Compound & Space group & Case & Theory & Remark & Result \\
\hline
Hf2Co2In & - & (100) film, about 7 Å thick (on the ordered crystal's own axes), with Mn for the outermost Co & r2SCAN & - & average DOS within approximately ±0.2 eV of the Fermi level 0.547 states/eV per atom; spin polarisation of the electronic states near the Fermi level 3.62 %; largest local spin magnetic moment μ$_{spin}$ 4.194 μ_B \\
LiCeCu$_2$P$_2$ & P$\bar{3}$m1, no. 164 & - & PBEsol & doubtful & average DOS within approximately ±0.2 eV of the Fermi level 1.154 states/eV per atom \\
BaPtGa3 & - & (100) film, about 11 Å thick, with In for the outermost Ga & HSE06 & - & average DOS within approximately ±0.2 eV of the Fermi level 0.458 states/eV per atom \\
Nb$_8$Ir & Fmmm, no. 69 & (0 1 0)-oriented surface, 9.7 Å film & LDA & - & average DOS within approximately ±0.2 eV of the Fermi level 1.049 states/eV per atom \\
Y$_2$Ni$_3$ & Cmce, no. 64 & - & HSE12s & - & average DOS within approximately ±0.2 eV of the Fermi level 0.503 states/eV per atom \\
MgSc2In & Pmmm & - & r2SCAN+SOC & - & average DOS within approximately ±0.2 eV of the Fermi level 0.831 states/eV per atom; average v$_F$ 2.728 10⁵ m/s \\
MgPd$_6$Ga$_8$ & - & (10$\bar{1}$1) surface slab, about 12 Å thick (on the ordered crystal's own axes), with In for the outermost Ga & HSE06 & - & average DOS within approximately ±0.2 eV of the Fermi level 0.240 states/eV per atom \\
BaSn$_2$Ge$_2$ & I4/mmm, no. 139 & (1 0 0)-oriented surface, 9.8 Å film & PBEsol & doubtful & average DOS within approximately ±0.2 eV of the Fermi level 0.444 states/eV per atom \\
NiAgCu$_2$In$_2$ & P3m1, no. 156 & (11$\bar{2}$0)-oriented surface, 4.4 Å film & HISS & doubtful & average DOS within approximately ±0.2 eV of the Fermi level 0.273 states/eV per atom \\
FeAu4 & - & (101) film, about 8 Å thick ({551} on the underlying cubic axes), with Hg for the outermost Au & PBEsol & - & average DOS within approximately ±0.2 eV of the Fermi level 0.696 states/eV per atom; spin polarisation of the electronic states near the Fermi level -51.73 %; largest local spin magnetic moment μ$_{spin}$ 2.959 μ_B \\
In$_6$Ga$_2$Bi & C2/m, no. 12 & (1 0 0)-oriented surface, 9.6 Å film & WC & doubtful & average DOS within approximately ±0.2 eV of the Fermi level 0.402 states/eV per atom \\
Nb$_4$W$_3$ & - & (0001) surface slab, about 13 Å thick ({111} on the underlying cubic axes), with Cr for the outermost W & HSE06 & doubtful & average DOS within approximately ±0.2 eV of the Fermi level 0.644 states/eV per atom \\
Ni$_5$SiSe$_2$ & I4/mmm, no. 139 & - & LDA & - & average DOS within approximately ±0.2 eV of the Fermi level 0.522 states/eV per atom \\
Mn2Co4Ga2C & - & (101) film, about 8 Å thick (on the ordered crystal's own axes) & HSE06 & - & average DOS within approximately ±0.2 eV of the Fermi level 0.174 states/eV per atom; spin polarisation of the electronic states near the Fermi level 88.28 %; largest local spin magnetic moment μ$_{spin}$ 3.486 μ_B \\
TaPt & Pmma, no. 51 & (1 0 0)-oriented surface, 16.1 Å film & r2SCAN & - & average DOS within approximately ±0.2 eV of the Fermi level 0.627 states/eV per atom \\
SrCuMnSe$_3$ & P2$_1$/m, no. 11 & (0 1 0)-oriented surface, 3.9 Å film & BEEF-vdW & - & average DOS within approximately ±0.2 eV of the Fermi level 0.395 states/eV per atom; spin polarisation of the electronic states near the Fermi level 100 %; largest local spin magnetic moment μ$_{spin}$ 3.623 μ_B \\
MoRu$_7$ & P$\bar{6}$m2, no. 187 & (11$\bar{2}$0)-oriented surface, 6.8 Å film & HISS & - & average DOS within approximately ±0.2 eV of the Fermi level 0.803 states/eV per atom \\
MoAl & Fd$\bar{3}$m, no. 227 & (1 1 0)-oriented surface, 6.5 Å film & HSEsol & - & average DOS within approximately ±0.2 eV of the Fermi level 0.460 states/eV per atom \\
BaPt$_4$Al$_4$ & I4/m, no. 87 & - & optB86b-vdW & - & average DOS within approximately ±0.2 eV of the Fermi level 0.364 states/eV per atom \\
KZrTe$_2$ & R3m, no. 160 & (11$\bar{2}$0)-oriented surface, 8.1 Å film & HSE06 & - & average DOS within approximately ±0.2 eV of the Fermi level 0.413 states/eV per atom \\
Hf2Au3 & P4/nmm & (101) surface, 10.2 Å film & HSE06 & - & average DOS within approximately ±0.2 eV of the Fermi level 0.412 states/eV per atom \\
LaRhAgGa$_2$ & P4/nmm, no. 129 & - & r2SCAN+D3(BJ)-ATM+SOC & - & average DOS within approximately ±0.2 eV of the Fermi level 0.497 states/eV per atom \\
ZrAuGa & Pnma, no. 62 & (1 1 0)-oriented surface, 5.2 Å film & HSE06 & - & average DOS within approximately ±0.2 eV of the Fermi level 0.417 states/eV per atom \\
Co$_5$Ni$_2$ & - & (001) surface slab, about 11 Å thick ({210} on the underlying cubic axes), with Cu for the outermost Co & PBEsol & - & average DOS within approximately ±0.2 eV of the Fermi level 1.095 states/eV per atom; spin polarisation of the electronic states near the Fermi level -71.00 %; largest local spin magnetic moment μ$_{spin}$ 1.697 μ_B \\
Y$_6$Ru$_5$Ag & - & (001) surface slab, about 7 Å thick ({110} on the underlying cubic axes), with Os for the outermost Ru & HSE06 & - & average DOS within approximately ±0.2 eV of the Fermi level 0.719 states/eV per atom \\
AlTiSiN & P6$_3$mc, no. 186 & (11$\bar{2}$0)-oriented surface, 4.2 Å film & r2SCAN & doubtful: the cells may differ in a second way, such as a distortion that only some of them made, so their differences needn't come from the stated change & average DOS within approximately ±0.2 eV of the Fermi level 0.586 states/eV per atom \\
Ta$_3$W$_2$Mo$_2$ & P$\bar{1}$, no. 2 & - & TM & - & average DOS within approximately ±0.2 eV of the Fermi level 0.611 states/eV per atom \\
Ag$_4$Al$_3$ & - & (100) surface slab, about 11 Å thick ({211} on the underlying cubic axes), with Hg for the outermost Ag & PBEsol & doubtful & average DOS within approximately ±0.2 eV of the Fermi level 0.292 states/eV per atom \\
Hf$_2$PdCu & P4/mmm, no. 123 & - & rev-vdW-DF2 & - & average DOS within approximately ±0.2 eV of the Fermi level 0.907 states/eV per atom; average v$_F$ 3.319 10⁵ m/s \\
Fe2IrAl3 & P4/mmm & (110) surface, 6.2 Å film & r2SCAN & - & average DOS within approximately ±0.2 eV of the Fermi level 0.478 states/eV per atom; spin polarisation of the electronic states near the Fermi level -11.61 %; largest local spin magnetic moment μ$_{spin}$ 2.751 μ_B \\
BaMgZnGa$_2$ & I$\bar{4}$m2, no. 119 & (1 0 0)-oriented surface, 9.1 Å film & LDA & - & average DOS within approximately ±0.2 eV of the Fermi level 0.571 states/eV per atom \\
Ti$_4$TaRu & C2/m, no. 12 & - & PBEsol & - & average DOS within approximately ±0.2 eV of the Fermi level 1.215 states/eV per atom; Hill shear modulus 63.53 GPa; E$_{VRH}$ 168.5 GPa; VRH Poisson's ratio 0.326; longitudinal acoustic velocity (polycrystalline average) 5.449 km/s; transverse elastic wave velocity in the polycrystal 2.770 km/s \\